DFT results

ScTa₃C₄ in Cmmm
functional: DFT-r2SCAN
nearest-neighbour Ta–C distance: 2.21 angstrom
nearest-neighbour Sc–C distance: 2.27 angstrom

C₈H₁₇N₅O₅Zn in C2
functional: r2SCAN+rVV10
nearest-neighbour O–H distance: 0.98 angstrom
nearest-neighbour C–H distance: 1.09 angstrom
nearest-neighbour C–O distance: 1.24 angstrom
nearest-neighbour spacing d(N–N): 1.30 angstrom
nearest-neighbour C–N distance: 1.33 angstrom
nearest-neighbour Zn–O distance: 1.97 angstrom